First-principles data

zinc-blende silicon carbide, F-for-C substitution, 3C polytype, charge +2, spin 1/2, about C3v symmetry, nucleus: Si with 3 C at 1.81 to 1.82 Å, with the most spin, mean of 3 alike by HSE06 (remark: probably depends on the cell's size; the isotropic part lacks core polarization) → ²⁹Si A-tensor principal component of least magnitude -12.2 MHz, ²⁹Si principal hyperfine coupling constant (intermediate in magnitude) -12.3 MHz, ²⁹Si HF tensor principal value A_ii (largest in magnitude) -53.8 MHz
unsupported 6-cation-layer Hf0.5Zr0.5O2 (100) slab cleaved from the antipolar Pbca phase, indexed on a 10.0 × 5.2 × 5.1 Å cell, Hf and Zr in alternate planes, at +1.5% biaxial strain, bare by r2SCAN+rVV10 (remark: the same calculation in HSE06 missed its lab check; the k-mesh can miss a band edge) → IP (bulk VBM, average of both sides) 7.93 eV
trivalent silicon defect bonded to three oxygen atoms near the interface of SiO2 on the polar faces of 4H-SiC, 4.6 Å into the amorphous SiO2 from interface 1, the Si face, (0001), of 4H-SiC against SiO2, total charge 0, reaction: Si-H + HCl → Si-Cl + H2 by HISS (remark: one path at one site in one model; an end point may not be fully relaxed; not checked against measurements) → energy of the reaction's starting structure, taking the isolated uncharged passivated site plus HCl in vacuum as zero 0.31 eV, energy of the transition state with respect to a lone neutral passivated site and a free HCl molecule 2.13 eV, E(separated products) − E(separated reactants) -0.42 eV
a-In–Ga–Zn–O with cation ratio In:Ga:Zn = 5:1:6, In atom (neighbours O at 2.05, 2.13, 2.18, 2.20 and 2.27 Å; H at 2.09 Å; nearest metal Zn at 3.02 Å; 2.09 Å from the defect) at interstitial H (charge 0; as H on metal; nearest metals Zn at 1.8 Å, Zn at 1.9 Å, In at 2.1 Å, Zn at 2.1 Å and In at 3.2 Å) by r2SCAN (remark: a learned potential made the glass; the structure isn't a minimum in HSE06; this method's Ga and In couplings were 30 to 70% too small in two measured radicals; the isotropic part lacks core polarization; this form is never the stable one in HSE06) → ¹¹⁵In isotropic hyperfine coupling constant -91.0 MHz, smallest-magnitude principal value of the ¹¹⁵In hyperfine tensor -75.0 MHz, intermediate-magnitude principal value of the ¹¹⁵In hyperfine tensor -97.0 MHz, ¹¹⁵In HFCC (largest-magnitude principal component) -102 MHz
interstitial O in amorphous InGaZnO4 (cooled at 270 K/ps), at a site where it rests at charge 0 as a peroxide ion, with O bonded to Ga at 2.05 Å, and O bonded to Zn at 1.98 Å, In at 2.28 Å, In at 2.29 Å, Fermi level at the conduction band minimum, against ½O2 by HSE06 (relaxed in HSE06) (remark: a learned potential made the glass; not checked against measurements, and a related check on crystals missed; one site in one model) → E_form, charge state 0 1.33 eV
Si-terminated bare CoSi2(111) surface (outermost trilayer Si-Co-Si), surface Si atom (bonded to 3 Co and 2 Si, and to Cl and Zr of the adsorbate; 0.1 Å below the adsorbate-free surface's top heavy atom; one of 2 alike) beside reacted ZrCl4 (split into Cl3Zr (on Co and Si) and Cl (on Co and Si)), coverage 0.91 per nm² by r2SCAN ΔSCF on r2SCAN+rVV10 geometries (remark: its lab check passed, but had no case like this; other products may be lower) → E_B(Si 2p3/2) (E_F = 0, calibrated to one experimental line) 99.50 eV, XPS chemical shift of Si 2p3/2 from the substrate component 0.11 eV, ΔBE_initial(Si 2p3/2) vs. substrate peak 0.16 eV, core-hole screening contribution to the Si 2p3/2 BE shift relative to the substrate signal -0.05 eV
amorphous HfO2 (6.7 F nm⁻²), reaction Hf* + 4 F* + 3 Sn(acac)2(g) → Hf vacancy + HfF(acac)3(g) + 3 SnF(acac)(g) at a top Hf atom (originally bonded to 5 F and 1 O), 1.19 nm² cell by ωB97M-V//r2SCAN+rVV10 (remark: r2SCAN+rVV10 missed its lab check on which materials etch; one patch of a glass that a learned potential made; the surface is metastable, as it has a lower form) → ΔE_rxn per atom removed (overall reaction) 3.49 eV
Ti substituting for Si at the (110) twin boundary in MnP-type NiSi, substituting for Si 1.9 Å from the boundary plane, one solute atom per 0.68 nm² by r2SCAN (remark: not checked against measurements) → E_seg relative to a substitutional site in bulk NiSi (negative if bound) -0.29 eV
Si–Br bond scission by HF2⁻(aq) in the SiH2(SiH3)–Br cluster representing a halogen-etched Si surface, 3 further explicit waters, etchant at 1 mol/L, associative path by ωB97M-V/SMD//B3LYP-D4 (remark: this method missed its lab check) → electronic energy change on forming the reactant complex from the isolated reactants -19.3 kJ/mol, ΔE_elec of the intermediate (adduct) vs. separated reactants -87.9 kJ/mol, electronic energy of the second transition state relative to the separated reactants (Si-O forms and Si-Br breaks) -67.5 kJ/mol, electronic energy of the post-reaction complex with respect to the separated reactants -98.9 kJ/mol
dried amorphous SiO2, with strained, exposed Si and 1.4 free OH per nm², MoCl5 adsorbed on a full inhibitor layer of butanethiol (bound by BuSH → C4H9S* + H*; 0.7 per nm²), 1.45 nm² cell, gas at 10 Pa by transition-state theory on rev-vdW-DF2//r2SCAN+rVV10 (remark: not checked against measurements; one patch of a glass that a learned potential made; the slab has a lower form; with estimated vibrations) → log₁₀ of the equilibrium fractional surface coverage of the undissociated molecule at 400 °C, reactions excluded -9.5
gaseous BCl3(OMe2), name: trichloro(dimethyl ether)boron by binary-encounter-Bethe (BEB) theory on Hartree-Fock orbitals with an ωB97M-V threshold (remark: not checked against measurements) → total electron impact ionisation cross-section at 100 eV 17.3 Å², total electron impact ionisation cross-section at 200 eV 13.7 Å², total electron impact ionisation cross-section at 500 eV 8.01 Å², total electron impact ionisation cross-section at 1000 eV 4.84 Å²
GaN(0001) surface with 3/4 ML OH and 1/4 ML H2O atop Ga, after substitution of Br for 2.9 OH per nm², 1.05 nm² cell by r2SCAN+rVV10 (remark: a rebuilt layer, which a real surface needn't reach; the polar slab has an unscreened field; the starting surface has a lower form) → mean Bader charge of lifted surface Ga bonded to 1 Br from the added atoms, before modification 1.74 e, average Bader charge after modification on lifted surface Ga bonded to 1 added Br 1.82 e
native copper oxide modeled as Cu2O(100) with 5.6 bridging OH nm⁻², reaction Ti(NMe2)4 → Ti(NMe2)3* + NMe2* (with further changes of bonds; Ti(NMe2)4 = tetrakis(dimethylamido)titanium), 1.43 nm² cell by optB88-vdW//r2SCAN+rVV10 (remark: r2SCAN+rVV10 missed its lab check on barriers) → barrier height measured from the adsorbed state 0.80 eV, TS energy relative to separated reactants -0.39 eV
Si(111), with one H on each top Si atom, etch step (*Si)GeH2F + H(g) → *Si• + GeH3F(g) (H• breaking the last Ge-Si back bond, from the Ge side), 1.15 nm² cell by rev-vdW-DF2//r2SCAN+rVV10 (remark: r2SCAN+rVV10 missed its lab check on barriers; no saddle was found; semilocal DFT tends to lower or remove radicals' barriers) → overall barrier height (greatest energy of any state above any preceding one, desorption steps included) 0.25 eV
a-SiN:H ([H] = 20 at.%, cell composition Si44N62H26), one H2O molecule, at one cell's bottleneck, centred 0.76 Å from the nearest atom of the undisturbed glass, closest contact H to H 1.76 Å by transition-state theory on r2SCAN+rVV10 (remark: not checked against measurements; the glass is a bond-switching model; may hold only below about 10^1 Pa; for the intact gas, which may also react with the glass; the gas reacts beyond the saddle; uncertain by an order of magnitude or more; a real film may be far more permeable) → log₁₀ gas permeability in mol·m/(m²·s·Pa), that cell, dilute limit, 25 °C -62.1
atomic O adsorbed on hydroxylated monoclinic ZrO2(-111), with 2.3 terminal OH, 2.3 bridging OH and 2.3 H2O per nm², coverage 0.75 per nm² by rev-vdW-DF2//r2SCAN+rVV10 (remark: not checked against measurements) → adsorbate binding energy E_b (more negative = stronger binding) -2.87 eV, adsorption energy E_ads, with ½ E(O2) as the adsorbate reference 0.21 eV